Simulation summary

acac-release step SiH3OC(CH3)(CHC(CH3)(O))* ⟶ acac* + SiH3* at the Ir(211) surface, acac: acetylacetonate by r²SCAN+rVV10//rev-vdW-DF2 (remark: the same calculation in rev-vdW-DF2 missed its lab check; a lower, chelated state may have been missed; the path may rise further; the barrier may be far too high, as the path may not begin at the reactant's lowest pose; it probably has a faster way to split; only an estimate, as no saddle converged; a reactant or product has no intact minimum; further bonds break past the saddle) -> energy barrier for the surface reaction from the adsorbed initial state 0.34 eV
H-covered Si(110) surface, apart from the reacting sites, reaction BCl3(g) → BCl2* + Cl* (dissociative adsorption) at two bonded surface atoms (bare Si and bare Si), surface cell area 1.25 nm² by r²SCAN+rVV10 -> d(B–Si) at the TS (bond formed) 3.15 Å, d(Cl–Si) at the TS (bond formed) 2.83 Å, transition-state interatomic distance of the B–Cl bond broken in the reaction 1.80 Å, lower bound on the size of the imaginary frequency along the reaction coordinate at the TS 110 1/cm
aqueous YCl2(H2O)-OY(OH)2(H2O) + HCl reaction (Y–O cleavage, Y2O3 cluster model), pathway via initial coordination of the entering group to the metal, an alternative to the lowest one located, 3 additional explicit waters, preassembled etchant at 1 mol/L by ωB97M-V/C-PCM//B3LYP-D4 (remark: this method missed its lab check; the metal has fewer neighbors than in many solids, so may react far more easily than its film; the metal may hold too few waters; ωB97M-V's barriers on metals are below measured ones; forms with a further bridge, which can be much lower, were left out) -> Δ‡G at 25 °C (greatest increase from the reactants or any preceding local minimum) 110.0 kJ/mol
Mo growth on Mo(110) by thermal ALD, half-cycle A: MoCl4, half-cycle B: CH3OH, doses: 10 Pa for 2 s then 100 Pa for 10 s, with 5 s purges by a mean-field microkinetic model on r²SCAN+rVV10//rev-vdW-DF2 (worse than guessing on published processes) (remark: this model missed its lab check; saturation is unsure, as dense layers rebuild the surface; no growth of Mo, with solid MoCl2 favoured; that may be false, as this functional puts deposition too far uphill) -> net Mo atom uptake per ALD cycle at 400 °C 0.00 atoms/nm²
bare Ru(0001), reacted HexSH (split into C6H13S (on Ru) and H (on Ru)), coverage 0.99 per nm² by r²SCAN on r²SCAN+rVV10 geometries (remark: other products may be lower) -> work function (WF) of the surface with the adsorbed species 3.86 eV
In-doped wurtzite AlN with In on 16.7% of cation sites, (0001) film, εxx = εyy = 0%, single SQS cell (Al40In8N48), single ferroelectric domain by GGA-PBEsol (remark: not checked against measurements) -> piezoelectric tensor element e33 1.40 C/m², piezoelectric tensor element e31 -0.62 C/m², piezoelectric tensor element e15 -0.38 C/m², e31,eff of a substrate-clamped thin film -1.05 C/m²
amorphous In-Ga-Zn oxide (In:Ga:Zn = 1:4:1), O atom (bonded to 1 In and 2 Ga; 2.69 Å from the defect) at interstitial H (charge -1; as a hydroxyl; nearest metals Ga at 2.4 Å, In at 2.4 Å, Ga at 2.6 Å, Ga at 2.7 Å and Ga at 3.3 Å) by LAK on r²SCAN geometries (remark: such values missed their lab check; a learned potential made the glass; metals trap two of the electrons, and in HSE06 such forms are almost never as stable as charge +1; includes a lasting rearrangement of the glass) -> C_Q(¹⁷O) -2.77 MHz
ion-pair production in the gas phase (e + BrCN → N⁺ + CBr⁻ + e), parent molecule: cyanogen bromide by r²SCAN-D4//ωB97X-D3(BJ) (remark: not checked against measurements) -> Eth (thermochemical, 0 K) 21.00 eV